Computed values

An O atom (bonded to 2 Ga and 2 Zn; 3.80 Å from the defect) at interstitial H (charge -1; as H on metal; nearest metals Ga at 1.7 Å, Zn at 1.8 Å, Ga at 2.2 Å, Ga at 2.6 Å and In at 3.5 Å) in a-InGaZnO (In:Ga:Zn = 1:3:6) was studied in r2SCAN (remark: such values missed their lab check; a learned potential made the glass; usually not the lowest form at this charge), where its ¹⁷O quadrupole coupling constant (C_Q) equals 3.71 MHz and its EFG asymmetry parameter η equals 0.38.
Within CCSD(T)//PBE0-D3(BJ), the gas-phase reaction Sn(NEt2)2 → SnH(NEt2) + EtN=CHMe (remark: not checked against measurements) is found to have a heat of reaction at 298 K (ΔH, negative if exothermic) of 103.4 kJ mol⁻¹.
Within B2GP-PLYP-D3(BJ)//ωB97X-D3(BJ), the electron-induced loss of a singly charged fluorine cation from gas-phase ZnF(NH2) leaving neutral Zn(NH2) and 2 free electrons (remark: not checked against measurements) is found to have a thermodynamic threshold (T = 0 K) of 22.74 eV.
Within B3LYP-D4/C-PCM, the first transition state in the aqueous cleavage of the Y-O bond of Y(OH)F(H2O)-OY(OH)2(H2O) (a cluster model of Y2O3) by HF (3 further explicit waters, etchant at 1 mol/L, a path on which the metal first binds the new group; at this point: Y-F forms) is found to have an internuclear distance of the scissile Y–O bond to the leaving group of 2.268 angstrom, a magnitude of the imaginary vibrational frequency of 102 cm^-1, an internuclear distance of the nascent Y–F bond of 3.028 angstrom and an angle between the incoming and leaving groups at the reaction center of 74 °.
the reaction RhCl(PF3)2* + Si* → Rh(PF3)2* + SiCl* on Rh(111) precovered with 10.2 Si per nm² (1.57 nm² cell) was studied in harmonic transition-state theory on r2SCAN+rVV10//rev-vdW-DF2 (remark: the same calculation in rev-vdW-DF2 missed its lab check on clean surfaces' barriers; an adsorbed state may be short-lived; it may split as it lands; the surface itself rearranges; the barrier may be too low, as DFT didn't follow the whole path; the slab's lower magnetic state isn't used; may be too fast, as any rise to the separated fragments isn't counted), where its log10 of the forward reaction rate per site in s⁻¹ at unit coverages and 200 °C equals 6.3, its log10 of the forward reaction rate per site in s⁻¹ at unit coverages and 300 °C equals 7.4 and its log10 of the forward reaction rate per site in s⁻¹ at unit coverages and 400 °C equals 8.2.
MoCl5 adsorbed on a full inhibitor layer of thiophene (bound by thiophene → C4H3S* + ½ H2; 3.9 per nm²) on clean (100)-oriented TiN surface (1.78 nm² cell, gas at 10 Pa) was studied in transition-state theory on rev-vdW-DF2//r2SCAN+rVV10 (remark: not checked against measurements; with estimated vibrations), where its log10(equilibrium coverage) of the molecularly adsorbed species at 400 °C, as a fraction of sites and with reactions neglected equals -0.2.
Within optB88-vdW//rev-vdW-DF2, the reaction AlH2(CH3)* → AlH2* + CH3* on Al-terminated θ-CuAl2(001) (remark: this method puts whole depositions too far uphill) is found to have an energy of reaction with all species adsorbed separately of 0.18 eV.
Within r2SCAN, a Ga atom (bonded to 4 O; 3.62 Å from the defect) at an O vacancy (charge +2; the missing O was bonded to 3 In; nearest metals In at 2.3 Å, In at 2.5 Å, In at 2.7 Å, In at 3.2 Å and Ga at 3.5 Å) in a-InGaZnO4 obtained at a quenching rate of 270 K ps⁻¹ (remark: such values missed their lab check; a learned potential made the glass) is found to have a ⁷¹Ga quadrupolar coupling constant C_Q of 13.2 MHz and an EFG asymmetry parameter η of 0.73.
Substitutional Mn on the Al site in aluminum nitride (charge -1, 5 unpaired electrons) was studied in HSE06 (partly with r2SCAN force constants) + T-matrix (remark: not checked against measurements; the defect's scattering is probably a little low; a weak resonance can come from the cell's size; leaves out scattering by the defect's spin or reorientation), where its resonant frequency of phonon–defect scattering equals 5.0 THz.
substitutional F at a site 4.2 Å below the Ru(0001) surface was studied in rev-vdW-DF2, where its height of the fluorine atom over the uppermost atoms of the pristine surface equals -4.33 angstrom, its displacement Δr of F from its nominal lattice site equals 0.66 angstrom, its distance between F and the closest Ru atom equals 2.25 angstrom, its Bader effective charge of F equals -0.69 e and its max. host atom displacement equals 0.07 angstrom.
An added F atom (bonded to 1 Ga at 1.91 Å and 1 Zn at 2.09 Å with an angle of 115°; 2.3 Å into the amorphous InGaZnO4 from the interface) at an O vacancy with added F (charge +1; 2.3 Å into the amorphous InGaZnO4 from the interface) in a stack of all-amorphous Al2O3-on-InGaZnO4 stack was studied in HSE06 ΔSCF (remark: atoms' shifts narrowly missed their lab check; one small model of the interface), where its F 1s core-electron binding energy (CEBE) relative to Ev of amorphous InGaZnO4, after one-point calibration to experiment equals 682.97 eV.
Within r2SCAN+rVV10, polar Pca2₁ HfO2 containing Sr on 3.12% of cation sites together with compensating O-site vacancies on 1.56% of O sites ((001) film at +1% biaxial strain, one quasi-random Hf31SrO63 cell) is found to have a calculated density of 10.169 g/cm³ and an ω_eff of the polar phonons of 294 cm^-1.